Task: estimate the DFT (r2SCAN) result for Sr2BeSi2O7 (space group P-421m).
Answer: energy spacing of the two uppermost valence bands 0.00 eV